First-principles data

FePdTeO6 [P4_2nm], (101) surface, terminated by O over Pd, from the bulk band edges by r2SCAN meta-GGA -> VBM depth below vacuum 6.2 eV
xenotime YPO4 [I4_1/amd], (100) surface, terminated by O over YPO2, from the bulk band edges by r2SCAN meta-GGA -> VBM depth below vacuum 7.9 eV
Sr3P4 [Fdd2], (010) surface, ending in SrP over SrP2, from the bulk band edges by HSE06 hybrid DFT -> VBM depth below vacuum 3.7 eV
Ca2NiRuO6 [C2/m], (20-1) surface, terminated by half a layer of O over half a layer of Ru, half a layer of O and Ca, from the bulk band edges by HSE06 hybrid DFT -> VBM depth below vacuum 6.8 eV